Simulation summary

1. gaseous AlCl(NMe2)2, name: chlorobis(dimethylamido)aluminium: ωB97M-V without VV10//ωB97X-D3(BJ) (remark: not checked against measurements) static isotropic electronic polarizability α$_{iso}$ 15.9 Å3
2. bond scission of adsorbed SiH$_3$SiH$_2$SiH$_2$ that gives SiH$_3$SiH$_2$* and SiH$_2$* on the Si-terminated (110) surface of Mo$_5$Si$_3$: harmonic transition-state theory on optB88-vdW//rev-vdW-DF2 (remark: the same calculation in rev-vdW-DF2 missed its lab check on barriers) lg(k$_{rev}$/s⁻¹) at 300 °C, site-normalised, unit coverages 1.3
3. low-density amorphous InGaZnO$_4$ (4.75 g/cm³), Zn atom (bonded to 3 O; 3.62 Å from the defect) at an O vacancy holding one H (charge +1; as H on metal; the missing O was bonded to 3 In; nearest metals In at 2.0 Å, In at 2.2 Å, In at 2.3 Å, Ga at 3.2 Å and Zn at 3.6 Å): r²SCAN (remark: such values missed their lab check; a learned potential made the glass) C_Q(⁶⁷Zn) 50.4 MHz, EFG asymmetry parameter η 0.71
4. formation of the NH$_3$⁺ fragment ion via e⁻ + In(NH$_3$) → In + NH$_3$⁺ + 2e⁻ in the gas phase: ωB97M-V//ωB97X-D3(BJ) (remark: not checked against measurements) reaction threshold energy from thermochemistry at 0 K 10.36 eV